Relaxed structures from a DFT study of interstitial Li in HfZrO4 (P21)

They can include metastable forms and reference structures, such as a clean host or a free molecule. Learned potentials proposed many of the starting structures, and made any amorphous part.

A periodic cell (Hf16LiO64Zr16, net moment 1 μB), relaxed in DD-RSH-CAM with forces of up to 0.15 eV/Å left:
97
Lattice="-0.0046 0 10.5321 10.0993 0 5.2652 -0.0023 10.1551 5.266" pbc="T T T"
O 2.215 0.815 1.883
Zr 1.181 2.556 2.451
Zr 3.853 0.007 2.79
O 2.837 3.229 3.418
O 5.204 1.245 3.812
O 0.165 1.283 3.811
O 0.117 6.357 3.819
O 0.164 3.822 4.07
O 7.894 0.755 4.539
O 2.849 0.731 4.553
O 2.707 5.998 4.58
Hf 3.87 2.519 5.12
Hf 1.14 5.089 5.452
O 2.214 3.34 6.005
O 7.276 3.304 6.008
O 2.212 8.432 6.029
O 9.935 1.289 6.444
O 4.896 1.267 6.454
O 4.835 6.349 6.467
O 4.894 3.809 6.707
O 2.204 0.772 7.157
O 7.252 0.76 7.165
O 2.156 5.837 7.207
O 7.215 5.827 7.177
Zr 1.187 2.542 7.725
Zr 6.243 2.542 7.732
Zr 1.173 7.625 7.74
Zr 6.219 7.611 7.744
Zr 3.861 0.003 8.049
Zr 3.843 5.072 8.039
Zr 8.907 0.005 8.057
Zr 8.891 5.085 8.059
O 2.855 3.273 8.61
O 7.891 3.305 8.639
O 2.839 8.38 8.628
O 7.891 8.375 8.62
O 0.161 1.27 9.082
O 5.212 1.277 9.085
O 0.139 6.354 9.104
O 5.176 6.352 9.075
O 0.153 3.807 9.333
O 0.152 8.892 9.344
O 5.225 8.888 9.334
O 5.192 3.822 9.356
O 2.831 0.752 9.795
O 7.894 0.766 9.801
O 2.809 5.842 9.822
O 7.874 5.862 9.796
Hf 3.868 2.48 10.343
Hf 3.878 7.657 10.349
Hf 8.925 2.534 10.362
Hf 8.908 7.628 10.354
Hf 1.162 0 10.693
Hf 1.053 5.102 10.682
Hf 6.262 5.063 10.69
Hf 1.181 10.137 10.704
Hf 6.236 10.149 10.689
O 2.258 3.398 11.234
Li 3.536 5.021 11.247
O 7.268 3.313 11.255
O 2.21 8.378 11.261
O 7.253 8.387 11.261
O 4.886 1.261 11.709
O 9.935 1.271 11.705
O 4.882 6.355 11.661
O 9.9 6.366 11.725
O 4.856 3.815 11.944
O 9.923 3.813 11.962
O 4.876 8.887 11.957
O 9.93 8.904 11.971
O 7.253 0.752 12.43
O 2.178 5.803 12.415
O 7.222 5.824 12.447
Zr 6.213 2.544 12.988
Zr 1.223 7.572 13.009
Zr 6.212 7.604 12.996
Zr 8.883 5.064 13.327
Zr 3.857 4.996 13.6
O 7.915 3.272 13.869
O 2.851 8.399 13.892
O 7.88 8.367 13.888
O 5.245 6.367 14.439
O 5.335 3.701 14.618
O 0.16 8.891 14.623
O 5.211 8.905 14.601
O 7.891 5.822 15.082
Hf 8.891 2.523 15.61
Hf 8.889 7.621 15.626
Hf 3.854 7.655 15.653
Hf 6.207 5.074 15.976
Hf 6.24 10.147 15.965
O 7.245 8.379 16.523
O 9.875 6.361 16.994
O 9.931 3.826 17.216
O 4.882 8.892 17.236
O 9.947 8.88 17.242
Zr 8.914 10.145 18.578

A periodic cell (Hf16LiO64Zr16, charge +1), relaxed in HSE06 with forces of up to 0.17 eV/Å left:
97
Lattice="-0.0046 0 10.5321 10.0993 0 5.2652 -0.0023 10.1551 5.266" pbc="T T T"
O 2.18 0.758 1.926
Zr 1.181 2.569 2.476
Zr 3.87 0.016 2.797
O 2.845 3.338 3.38
O 0.222 6.38 3.816
O 0.179 1.283 3.852
O 5.229 1.291 3.857
O 0.167 3.813 4.069
O 2.856 0.765 4.541
O 7.906 0.742 4.554
O 2.807 5.91 4.599
Hf 3.894 2.546 5.098
Hf 1.159 0.046 5.404
Hf 6.216 0.022 5.443
Hf 1.191 4.987 5.463
O 2.196 3.238 5.998
O 7.237 3.274 5.979
O 2.255 8.391 6.001
O 4.847 1.278 6.485
O 9.904 1.296 6.485
O 4.892 6.356 6.484
O 4.871 3.816 6.686
O 2.152 0.696 7.193
O 7.22 0.732 7.19
O 2.179 5.783 7.207
O 7.252 5.814 7.186
Zr 6.226 2.549 7.749
Zr 6.254 7.627 7.736
Zr 1.18 2.529 7.758
Zr 1.192 7.62 7.751
Zr 8.924 0.012 8.047
Zr 3.845 0.002 8.071
Zr 3.872 5.085 8.071
Zr 8.939 5.1 8.068
O 2.869 3.269 8.621
O 7.916 3.283 8.613
O 2.895 8.348 8.597
O 7.95 8.348 8.596
O 0.175 1.268 9.135
O 5.22 1.278 9.122
O 0.171 6.348 9.087
O 5.244 6.359 9.12
O 0.177 3.806 9.325
O 5.232 3.82 9.337
O 0.194 8.897 9.308
O 5.254 8.907 9.316
O 2.85 0.746 9.82
O 7.911 0.747 9.814
O 2.861 5.831 9.816
O 7.914 5.828 9.82
Hf 3.907 7.623 10.34
Hf 3.876 2.544 10.367
Hf 8.903 2.543 10.363
Hf 8.879 7.617 10.361
Hf 6.236 0.028 10.706
Hf 1.164 0.051 10.722
Hf 1.182 5.06 10.672
Hf 6.22 5.084 10.705
O 2.186 3.273 11.246
O 2.202 8.386 11.187
O 7.225 8.374 11.235
O 7.233 3.29 11.251
O 4.866 1.288 11.747
O 9.906 1.29 11.744
O 4.87 6.364 11.742
O 9.969 6.366 11.683
O 4.848 8.893 11.944
O 9.938 8.896 11.942
O 4.855 3.836 11.963
O 9.921 3.807 11.964
O 2.182 5.822 12.411
O 7.244 5.833 12.436
O 7.235 0.739 12.454
Zr 1.163 7.645 12.8
Zr 6.218 2.567 13.007
Zr 6.225 7.635 12.985
Zr 8.917 0.017 13.334
Zr 3.85 5.119 13.345
Zr 8.913 5.084 13.32
O 7.913 3.278 13.881
O 2.822 8.29 13.912
O 7.926 8.349 13.853
O 5.228 6.369 14.395
O 5.226 3.835 14.594
O 0.228 8.868 14.611
O 5.25 8.915 14.571
O 7.902 5.817 15.075
Li 1.509 7.512 15.196
Hf 8.91 2.548 15.631
Hf 8.9 7.626 15.589
Hf 4.003 7.648 15.656
Hf 6.243 5.069 15.979
O 7.227 8.354 16.489
O 9.921 6.363 16.954
O 9.92 3.829 17.219
O 4.892 8.905 17.212
O 9.884 8.916 17.156

A periodic cell (Hf16LiO64Zr16, charge +1), relaxed in DD-RSH-CAM with forces of up to 0.13 eV/Å left:
97
Lattice="-0.0046 0 10.5321 10.0993 0 5.2652 -0.0023 10.1551 5.266" pbc="T T T"
O 2.201 0.774 1.908
Zr 1.19 2.555 2.483
Zr 3.865 0.002 2.794
O 2.824 3.361 3.399
O 0.165 1.275 3.836
O 5.211 1.284 3.835
O 0.204 6.382 3.787
O 0.154 3.808 4.092
O 2.838 0.785 4.524
O 7.889 0.763 4.538
O 2.786 5.933 4.584
Hf 3.888 2.531 5.104
Hf 1.166 0.035 5.402
Hf 6.224 0.01 5.438
Hf 1.203 4.98 5.462
O 2.219 3.26 6.018
O 7.257 3.295 5.997
O 2.252 8.394 5.995
O 4.866 1.269 6.464
O 9.922 1.29 6.471
O 4.912 6.346 6.464
O 4.891 3.807 6.711
O 2.174 0.721 7.177
O 7.242 0.754 7.173
O 2.203 5.807 7.194
O 7.276 5.836 7.169
Zr 6.26 7.612 7.738
Zr 1.189 2.518 7.761
Zr 6.234 2.533 7.753
Zr 1.194 7.606 7.751
Zr 8.919 0.001 8.048
Zr 3.866 5.071 8.069
Zr 8.934 5.087 8.067
O 2.847 3.293 8.642
O 7.898 3.304 8.631
O 2.873 8.371 8.61
O 7.927 8.372 8.614
O 0.158 1.259 9.115
O 5.198 1.27 9.098
O 0.15 6.341 9.061
O 5.224 6.352 9.098
O 0.16 3.794 9.347
O 0.178 8.888 9.327
O 5.236 8.898 9.334
O 5.216 3.81 9.358
O 2.83 0.765 9.803
O 7.891 0.771 9.8
O 7.896 5.85 9.802
O 2.843 5.851 9.798
Hf 3.897 7.611 10.344
Hf 3.869 2.529 10.369
Hf 8.898 2.533 10.368
Hf 8.873 7.607 10.363
Hf 1.167 0.041 10.719
Hf 6.242 0.014 10.7
Hf 1.193 5.044 10.668
Hf 6.228 5.073 10.701
O 2.216 8.403 11.206
O 2.206 3.29 11.264
O 7.254 3.312 11.27
O 7.244 8.393 11.252
O 4.884 1.278 11.727
O 9.925 1.286 11.727
O 4.891 6.357 11.721
O 9.991 6.366 11.655
O 4.875 3.827 11.986
O 9.945 3.808 11.987
O 4.866 8.886 11.964
O 9.953 8.896 11.97
O 7.255 0.758 12.437
O 2.208 5.838 12.392
O 7.268 5.856 12.419
Zr 1.172 7.625 12.797
Zr 6.226 2.551 13.009
Zr 6.232 7.622 12.987
Zr 8.91 0.004 13.331
Zr 3.847 5.103 13.34
Zr 8.905 5.069 13.319
Zr 3.834 10.141 13.333
O 7.893 3.299 13.9
O 2.795 8.311 13.921
O 7.904 8.374 13.873
O 5.203 6.364 14.372
O 5.21 3.825 14.615
O 0.208 8.86 14.639
O 5.229 8.905 14.593
O 7.881 5.839 15.058
Li 1.499 7.51 15.192
Hf 8.902 2.534 15.637
Hf 8.893 7.617 15.591
Hf 3.991 7.632 15.661
Hf 6.25 5.056 15.976
O 7.243 8.375 16.505
O 9.945 6.356 16.926
O 9.941 3.824 17.244
O 4.9 8.89 17.227
O 9.903 8.907 17.18

A periodic cell (Hf16LiO64Zr16, charge +1), relaxed in HSE06 with forces of up to 0.13 eV/Å left:
97
Lattice="-0.0046 0 10.5321 10.0993 0 5.2652 -0.0023 10.1551 5.266" pbc="T T T"
O 2.201 0.798 1.875
Zr 1.198 2.572 2.451
Zr 3.862 0.024 2.792
O 2.863 3.281 3.395
O 0.179 1.293 3.834
O 5.215 1.289 3.844
O 0.186 6.352 3.854
O 0.17 3.823 4.068
O 2.842 0.749 4.549
O 7.894 0.752 4.548
O 2.829 5.862 4.605
Hf 3.858 2.517 5.122
Hf 1.169 0.002 5.432
Hf 6.235 0.006 5.434
Hf 1.141 5.08 5.456
O 2.2 3.308 5.985
O 7.259 3.295 5.991
O 2.207 8.397 5.995
O 4.868 1.264 6.457
O 9.918 1.292 6.455
O 4.85 6.355 6.478
O 4.883 3.808 6.709
O 2.171 0.73 7.167
O 7.227 0.74 7.172
O 2.145 5.809 7.19
O 7.214 5.812 7.202
Zr 1.176 2.54 7.722
Zr 6.233 2.539 7.74
Zr 1.18 7.625 7.734
Zr 6.225 7.626 7.745
Zr 3.846 5.073 8.046
Zr 8.92 0.02 8.059
Zr 8.913 5.091 8.08
O 2.867 3.244 8.598
O 7.9 3.296 8.637
O 7.927 8.347 8.618
O 2.868 8.374 8.616
O 0.164 1.275 9.11
O 5.211 1.268 9.099
O 0.139 6.362 9.12
O 5.195 6.356 9.121
O 0.149 3.814 9.326
O 0.174 8.901 9.332
O 5.24 8.909 9.325
O 5.172 3.825 9.394
O 2.831 0.716 9.796
O 7.892 0.768 9.809
O 2.774 5.868 9.792
O 7.9 5.851 9.827
Hf 3.85 2.445 10.331
Hf 3.877 7.667 10.338
Hf 8.924 2.54 10.356
Hf 8.93 7.636 10.354
Hf 1.15 0.002 10.701
Hf 1.038 5.104 10.673
Hf 6.265 5.071 10.704
Li 3.529 4.967 11.131
O 7.248 3.306 11.246
O 2.248 3.38 11.198
O 2.209 8.377 11.249
O 7.256 8.373 11.246
O 4.876 1.273 11.714
O 9.912 1.277 11.712
O 4.814 6.329 11.708
O 9.892 6.363 11.732
O 9.91 3.82 11.942
O 4.876 8.882 11.929
O 9.928 8.904 11.941
O 4.834 3.84 11.988
O 7.225 0.744 12.439
O 2.216 5.753 12.408
O 7.189 5.811 12.456
Zr 6.21 2.554 12.991
Zr 1.199 7.613 12.992
Zr 6.231 7.632 12.995
Zr 8.913 0.003 13.316
Zr 8.885 5.084 13.329
Zr 3.856 10.14 13.308
Zr 3.871 5.097 13.536
O 7.893 3.276 13.887
O 2.894 8.311 13.88
O 7.91 8.355 13.887
O 5.245 6.374 14.438
O 0.192 8.892 14.593
O 5.23 8.905 14.599
O 5.216 3.822 14.655
O 7.896 5.83 15.104
Hf 8.896 2.526 15.615
Hf 8.905 7.64 15.622
Hf 3.883 7.659 15.661
Hf 6.24 5.085 16.008
Hf 6.238 10.154 15.968
O 7.248 8.38 16.517
O 9.892 6.373 17.009
O 9.922 3.829 17.2
O 4.871 8.898 17.212
O 9.933 8.893 17.208

A periodic cell (Hf16LiO64Zr16, atomic moments summing to 0.7 μB), relaxed in HSE06 with forces of up to 0.14 eV/Å left:
97
Lattice="-0.0046 0 10.5321 10.0993 0 5.2652 -0.0023 10.1551 5.266" pbc="T T T"
O 2.183 0.755 1.912
Zr 1.191 2.56 2.469
Zr 3.87 0.022 2.799
O 2.856 3.333 3.377
O 0.165 1.288 3.847
O 5.223 1.298 3.849
O 0.202 6.366 3.877
O 0.172 3.811 4.079
O 2.835 0.814 4.521
O 7.893 0.77 4.549
O 2.798 5.923 4.587
Hf 3.886 2.553 5.1
Hf 6.228 0.029 5.449
Hf 1.177 0.052 5.419
Hf 1.168 5.03 5.462
O 2.208 3.292 5.99
O 7.248 3.295 5.979
O 2.251 8.396 5.985
O 4.858 1.282 6.453
O 9.902 1.285 6.467
O 4.871 6.359 6.476
O 4.871 3.82 6.694
O 7.231 0.746 7.184
O 2.162 0.767 7.181
O 2.161 5.795 7.198
O 7.202 5.796 7.202
Zr 6.221 2.544 7.746
Zr 1.177 2.554 7.747
Zr 6.257 7.618 7.733
Zr 1.198 7.625 7.759
Zr 8.928 0.009 8.058
Zr 3.858 5.095 8.084
Zr 8.933 5.101 8.085
O 2.861 3.294 8.632
O 7.909 3.28 8.628
O 7.944 8.35 8.611
O 2.908 8.361 8.594
O 0.171 1.285 9.129
O 5.201 1.275 9.11
O 0.153 6.363 9.11
O 5.228 6.365 9.127
O 0.163 3.821 9.335
O 0.218 8.902 9.325
O 5.256 8.916 9.336
O 5.223 3.821 9.352
O 2.832 0.765 9.817
O 7.893 0.768 9.816
O 2.83 5.882 9.81
O 7.876 5.858 9.825
Hf 3.908 7.643 10.347
Hf 3.864 2.539 10.357
Hf 8.907 2.543 10.359
Hf 8.886 7.62 10.37
Hf 6.242 0.02 10.71
Hf 1.156 0.057 10.72
Hf 1.161 5.082 10.687
Hf 6.208 5.088 10.708
O 2.193 3.28 11.235
O 7.248 3.31 11.249
O 2.326 8.535 11.208
O 7.266 8.406 11.254
O 4.872 1.288 11.726
O 9.91 1.299 11.733
O 4.856 6.37 11.739
O 9.931 6.369 11.716
O 4.867 3.832 11.964
O 9.918 3.824 11.956
O 4.918 8.905 11.959
O 9.959 8.899 11.963
O 7.235 0.74 12.446
O 2.173 5.758 12.402
O 7.223 5.827 12.433
Zr 1.172 7.555 12.733
Zr 6.229 2.561 13.003
Zr 6.248 7.634 12.998
Zr 8.928 0.004 13.336
Zr 8.902 5.095 13.337
Zr 3.818 10.127 13.324
Zr 3.861 5.11 13.355
O 7.912 3.284 13.891
O 2.871 8.318 13.912
O 7.945 8.353 13.881
O 5.219 6.376 14.402
O 5.222 3.838 14.612
O 5.269 8.914 14.596
O 0.177 8.905 14.655
O 7.865 5.843 15.07
Li 1.507 7.568 15.103
Hf 8.911 2.552 15.632
Hf 8.938 7.625 15.617
Hf 3.995 7.654 15.647
Hf 6.238 5.076 15.991
O 7.248 8.367 16.501
O 9.785 6.262 16.986
O 9.888 8.92 17.139
O 9.924 3.798 17.225
O 4.897 8.908 17.211

A periodic cell (Hf16LiO64Zr16, charge -1), relaxed in HSE06:
97
Lattice="-0.0046 0 10.5321 10.0993 0 5.2652 -0.0023 10.1551 5.266" pbc="T T T"
O 2.175 0.721 1.934
Zr 1.145 2.544 2.456
O 2.856 3.239 3.327
O 0.16 1.282 3.844
O 5.166 1.299 3.823
O 0.159 6.351 3.849
O 0.197 3.818 4.076
O 2.814 5.851 4.548
O 2.852 0.739 4.56
Hf 3.844 2.552 5.16
Hf 6.178 0.024 5.431
Hf 1.163 5.095 5.443
O 2.182 3.318 5.987
O 7.275 3.287 6.035
O 2.209 8.364 5.979
O 4.87 6.311 6.426
O 4.854 1.28 6.465
O 9.88 1.273 6.474
O 4.882 3.79 6.714
O 2.174 0.727 7.189
O 7.206 0.715 7.169
O 2.179 5.81 7.184
O 7.211 5.771 7.192
Zr 6.253 2.546 7.742
Zr 1.139 2.551 7.742
Zr 1.177 7.635 7.713
Zr 6.272 7.62 7.69
Zr 8.908 0.019 8.063
Zr 3.884 5.087 8.05
Zr 8.893 5.081 8.084
Zr 3.868 10.096 8.055
O 2.881 3.259 8.603
O 2.881 8.318 8.622
O 7.953 8.274 8.613
O 7.943 3.249 8.661
O 5.211 1.266 9.104
O 0.197 6.376 9.132
O 5.223 6.352 9.106
O 0.267 1.278 9.216
O 0.206 3.833 9.307
O 5.279 3.799 9.319
O 0.203 8.909 9.304
O 5.244 8.892 9.316
O 2.877 0.71 9.839
O 7.879 0.748 9.85
O 2.861 5.811 9.832
O 7.888 5.785 9.849
Hf 3.88 2.55 10.315
Hf 3.892 7.602 10.348
Hf 8.904 7.615 10.342
Hf 8.941 2.537 10.387
Hf 1.177 0.007 10.715
Hf 1.19 5.076 10.711
Hf 1.203 10.132 10.679
Hf 6.204 5.021 10.763
O 2.147 3.227 11.21
O 2.218 8.349 11.24
O 7.263 8.43 11.217
O 7.271 3.22 11.353
O 4.879 1.287 11.739
O 9.994 1.258 11.68
O 4.891 6.388 11.731
O 9.929 6.379 11.723
O 4.69 3.901 11.835
O 4.869 8.905 11.921
O 9.925 8.907 11.938
O 9.898 3.835 11.955
O 7.135 0.251 12.426
O 2.156 5.794 12.445
O 7.238 5.859 12.425
Li 4.353 2.574 13.027
Zr 1.16 7.619 12.991
Zr 6.247 7.65 12.977
Zr 6.835 2.133 13.148
Zr 8.966 0.051 13.314
Zr 3.877 5.142 13.337
Zr 3.839 10.152 13.331
Zr 8.914 5.158 13.364
O 2.87 8.319 13.869
O 7.947 8.362 13.855
O 7.835 3.586 14.118
O 5.237 6.371 14.36
O 0.189 8.894 14.612
O 5.216 8.875 14.562
O 5.071 3.87 14.683
O 7.743 0.921 14.996
O 7.901 5.919 15.102
Hf 8.959 2.573 15.601
Hf 3.87 7.598 15.622
Hf 8.931 7.643 15.631
Hf 6.257 5.037 15.926
Hf 6.172 10.111 15.926
O 7.183 8.239 16.412
O 9.912 6.354 16.991
O 9.906 3.824 17.199
O 4.825 8.849 17.168
O 9.93 8.886 17.172

A periodic cell (Hf16LiO64Zr16, atomic moments summing to 0.8 μB), relaxed in HSE06 with forces of up to 0.19 eV/Å left:
97
Lattice="-0.0046 0 10.5321 10.0993 0 5.2652 -0.0023 10.1551 5.266" pbc="T T T"
O 2.192 0.793 1.888
Zr 1.185 2.565 2.444
Zr 3.854 0.019 2.794
O 2.865 3.219 3.405
O 0.178 1.288 3.832
O 5.214 1.252 3.838
O 0.125 6.362 3.84
O 0.183 3.825 4.061
O 2.851 0.729 4.567
O 7.897 0.751 4.552
O 2.722 5.987 4.596
Hf 3.878 2.532 5.113
Hf 6.235 0.006 5.433
Hf 1.135 5.095 5.45
O 2.213 3.337 5.991
O 7.277 3.298 5.997
O 2.211 8.425 6.016
O 4.879 1.273 6.461
O 9.919 1.293 6.452
O 4.819 6.354 6.476
O 4.886 3.815 6.69
O 2.181 0.75 7.165
O 7.231 0.739 7.175
O 2.13 5.814 7.208
O 7.193 5.804 7.187
Zr 6.241 2.549 7.727
Zr 1.183 2.55 7.718
Zr 1.172 7.632 7.739
Zr 6.217 7.617 7.74
Zr 3.84 5.076 8.044
Zr 3.864 0.008 8.052
Zr 8.913 0.012 8.065
Zr 8.896 5.09 8.066
O 2.878 3.246 8.602
O 7.917 3.283 8.633
O 2.865 8.365 8.621
O 7.912 8.354 8.615
O 0.172 1.274 9.105
O 5.221 1.278 9.108
O 0.14 6.362 9.122
O 5.181 6.354 9.099
O 0.168 3.813 9.325
O 5.21 3.821 9.349
O 0.169 8.898 9.339
O 5.239 8.893 9.332
O 2.836 0.746 9.808
O 7.895 0.763 9.816
O 2.791 5.853 9.813
O 7.873 5.859 9.811
Hf 3.873 2.485 10.341
Hf 8.917 7.638 10.35
Hf 3.88 7.661 10.347
Hf 8.937 2.54 10.355
Hf 1.157 0.008 10.701
Hf 1.044 5.111 10.685
Hf 6.252 5.07 10.697
Hf 1.173 10.148 10.707
O 7.269 3.311 11.239
O 2.248 3.385 11.216
Li 3.527 5.014 11.231
O 2.207 8.375 11.248
O 7.251 8.382 11.247
O 4.874 1.263 11.714
O 9.919 1.275 11.714
O 4.86 6.357 11.678
O 9.886 6.37 11.728
O 4.847 3.819 11.928
O 9.912 3.82 11.939
O 4.868 8.894 11.934
O 9.923 8.907 11.95
O 7.231 0.733 12.437
O 2.159 5.779 12.42
O 7.198 5.803 12.452
Zr 6.208 2.552 12.983
Zr 1.221 7.58 13.004
Zr 6.208 7.613 12.992
Zr 8.884 5.075 13.334
Zr 3.866 5.007 13.596
O 7.935 3.252 13.863
O 7.901 8.347 13.881
O 2.876 8.376 13.887
O 5.252 6.374 14.457
O 5.343 3.718 14.62
O 0.18 8.893 14.614
O 5.226 8.909 14.596
O 7.889 5.818 15.098
Hf 8.898 2.53 15.605
Hf 8.897 7.631 15.618
Hf 3.862 7.662 15.649
Hf 6.198 5.081 15.981
Hf 6.235 10.151 15.97
O 7.245 8.374 16.513
O 9.86 6.367 17
O 9.919 3.83 17.193
O 4.876 8.898 17.219
O 9.938 8.885 17.222
Zr 8.918 10.153 18.585

A periodic cell (Hf16LiO64Zr16, charge +1), relaxed in DD-RSH-CAM with forces of up to 0.14 eV/Å left:
97
Lattice="-0.0046 0 10.5321 10.0993 0 5.2652 -0.0023 10.1551 5.266" pbc="T T T"
O 2.206 0.813 1.871
Zr 1.196 2.564 2.454
Zr 3.855 0.016 2.786
O 2.85 3.286 3.404
O 0.16 1.296 3.814
O 5.197 1.29 3.819
O 0.171 6.351 3.836
O 0.156 3.825 4.09
O 2.828 0.755 4.543
O 7.879 0.761 4.542
O 2.819 5.872 4.598
Hf 3.851 2.504 5.123
Hf 1.148 5.074 5.46
O 2.212 3.317 5.992
O 7.271 3.302 5.994
O 2.217 8.412 6.003
O 4.88 1.256 6.437
O 9.928 1.294 6.436
O 4.869 6.354 6.457
O 4.898 3.802 6.734
O 2.181 0.736 7.16
O 7.235 0.743 7.164
O 2.164 5.82 7.187
O 7.23 5.822 7.188
Zr 1.18 2.529 7.724
Zr 6.241 2.526 7.738
Zr 1.183 7.617 7.736
Zr 6.227 7.616 7.746
Zr 3.851 5.065 8.046
Zr 8.914 0.011 8.059
Zr 8.91 5.083 8.079
O 2.857 3.251 8.598
O 7.892 3.305 8.64
O 2.856 8.382 8.624
O 7.912 8.356 8.626
O 0.148 1.27 9.09
O 5.193 1.27 9.075
O 0.139 6.354 9.109
O 5.186 6.361 9.092
O 0.138 3.811 9.347
O 5.221 8.912 9.339
O 5.156 3.833 9.42
O 0.155 8.9 9.351
O 2.818 0.722 9.789
O 7.877 0.782 9.8
O 2.779 5.865 9.803
O 7.888 5.861 9.818
Hf 3.842 2.44 10.325
Hf 3.875 7.659 10.341
Hf 8.918 2.536 10.357
Hf 8.92 7.626 10.357
Hf 1.048 5.097 10.672
Hf 6.274 5.067 10.707
Hf 1.17 10.145 10.7
Hf 6.236 10.148 10.697
Li 3.541 4.97 11.133
O 2.267 3.39 11.201
O 7.26 3.318 11.253
O 2.218 8.386 11.252
O 7.264 8.383 11.253
O 4.886 1.274 11.692
O 9.926 1.276 11.692
O 4.84 6.326 11.675
O 9.914 6.366 11.718
O 4.885 8.873 11.947
O 9.928 3.819 11.963
O 4.854 3.851 12.015
O 9.938 8.906 11.962
O 7.231 0.752 12.431
O 2.232 5.764 12.408
O 7.214 5.821 12.447
Zr 6.212 2.547 12.991
Zr 1.202 7.602 12.992
Zr 6.233 7.616 12.994
Zr 8.887 5.07 13.33
Zr 3.851 10.129 13.306
Zr 3.865 5.087 13.538
O 7.887 3.281 13.89
O 2.872 8.325 13.89
O 7.898 8.36 13.894
O 5.228 6.375 14.417
O 0.168 8.89 14.616
O 5.214 8.907 14.616
O 5.195 3.824 14.681
O 7.886 5.839 15.096
Hf 8.889 2.518 15.613
Hf 8.898 7.63 15.624
Hf 3.877 7.655 15.66
Hf 6.246 5.077 16.007
Hf 1.15 10.15 15.967
Hf 6.24 10.15 15.966
O 7.258 8.394 16.521
O 9.912 6.374 16.989
O 9.942 3.835 17.22
O 4.879 8.894 17.226
O 9.943 8.89 17.23
Zr 8.903 10.147 18.581

A periodic cell (Hf16LiO64Zr16, atomic moments summing to 0.8 μB), relaxed in DD-RSH-CAM with forces of up to 0.14 eV/Å left:
97
Lattice="-0.0046 0 10.5321 10.0993 0 5.2652 -0.0023 10.1551 5.266" pbc="T T T"
O 2.19 0.759 1.907
Zr 1.199 2.554 2.475
Zr 3.869 0.017 2.796
O 2.852 3.345 3.382
O 0.156 1.286 3.832
O 5.21 1.303 3.828
O 0.18 6.368 3.857
O 0.159 3.812 4.103
O 2.826 0.829 4.513
O 7.883 0.781 4.544
O 2.779 5.935 4.576
Hf 3.881 2.552 5.101
Hf 1.186 0.048 5.414
Hf 6.234 0.022 5.448
Hf 1.173 5.027 5.463
O 2.22 3.305 5.996
O 7.263 3.305 5.984
O 2.239 8.394 5.975
O 4.88 1.288 6.429
O 9.92 1.283 6.452
O 4.887 6.358 6.453
O 4.89 3.819 6.714
O 2.179 0.779 7.171
O 7.24 0.752 7.177
O 2.172 5.804 7.194
O 7.214 5.802 7.197
Zr 1.184 2.549 7.747
Zr 6.229 2.534 7.749
Zr 6.256 7.608 7.732
Zr 1.196 7.618 7.761
Zr 8.92 0.002 8.062
Zr 3.855 5.086 8.077
Zr 8.93 5.087 8.079
O 2.855 3.303 8.639
O 7.905 3.282 8.632
O 2.89 8.375 8.595
O 7.924 8.357 8.62
O 0.159 1.283 9.11
O 5.19 1.274 9.087
O 0.144 6.36 9.101
O 5.214 6.364 9.105
O 0.198 8.901 9.347
O 0.151 3.819 9.356
O 5.209 3.823 9.371
O 5.234 8.921 9.351
O 2.82 0.773 9.811
O 7.884 0.777 9.816
O 2.821 5.89 9.803
O 7.866 5.865 9.818
Hf 3.904 7.637 10.342
Hf 3.862 2.527 10.355
Hf 8.902 2.539 10.36
Hf 8.876 7.612 10.37
Hf 6.247 0.012 10.709
Hf 1.159 0.05 10.72
Hf 1.172 5.065 10.69
Hf 6.218 5.08 10.708
O 2.206 3.275 11.237
O 2.344 8.547 11.209
O 7.262 3.321 11.257
O 7.272 8.414 11.261
O 4.887 1.288 11.707
O 9.927 1.3 11.716
O 4.877 6.375 11.716
O 9.946 6.375 11.699
O 4.887 3.836 11.985
O 9.935 3.828 11.979
O 4.927 8.91 11.977
O 9.965 8.904 11.993
O 7.245 0.741 12.442
O 2.19 5.748 12.388
O 7.234 5.84 12.43
Zr 1.189 7.532 12.722
Zr 6.236 2.549 13
Zr 6.247 7.632 13.003
Zr 8.897 5.085 13.337
Zr 3.815 10.118 13.327
Zr 3.862 5.097 13.352
O 7.905 3.289 13.897
O 2.865 8.332 13.913
O 7.928 8.362 13.894
O 5.2 6.38 14.383
O 5.211 3.843 14.632
O 5.251 8.915 14.618
O 0.145 8.914 14.691
O 7.857 5.85 15.066
Li 1.495 7.576 15.088
Hf 8.907 2.542 15.636
Hf 3.98 7.649 15.646
Hf 8.928 7.62 15.62
Hf 6.247 5.069 15.993
O 7.254 8.372 16.51
O 9.79 6.248 16.973
O 9.942 3.788 17.248
O 4.898 8.902 17.223
O 9.907 8.912 17.157
Zr 8.922 10.147 18.604
